| Formula | Space group | Case | Theory | Surface formation energy [J m-2] |
|---|---|---|---|---|
| LuNi4Sn2 | I4/mcm | (111) surface plane, spin polarization neglected | DFT (r2SCAN) | 1.5 |